Computed values

formula & space group & case & theory & remark & band-edge overpotential for oxygen evolution χ(O₂) at pH 7 (HSE06) [eV] \\
\hline
Cs2F6NaRh & Fm-3m & (111) face & band alignment (HSE06, as a correction to r²SCAN+rVV10) & about 1.7 eV more on a face of like energy & 0.25 \\